| Formula | Functional | Remark | Result |
|---|---|---|---|
| monolayer PtSe₂ stacked on monolayer ZrNI | HSE06 with r²SCAN's spin-orbit shift | - | calculated Eg(ZrNI) 1.168 eV; calculated Eg(PtSe₂) 1.741 eV |
| ML GaS supported on TaN(100) | r²SCAN+rVV10 with HSE06 band edges | the sheet didn't stay whole; this method failed a lab check: a barrier's change between two contacts, against spectra | Schottky barrier height for electrons 0.717 eV; Schottky barrier height for holes 2.557 eV |
| hexagonal Zn(0001) on top of monoclinic LaTaO₄(001) | r²SCAN+rVV10 | this method failed a lab check: work of separation | work of separation per unit area 0.66 J m⁻² |
| Mn₃Hf–ZrO₂ interface | r²SCAN | a learned potential made the glass; this method failed a lab check: effective work function on HfO₂ | effective work function of the metal on the dielectric 3.837 eV |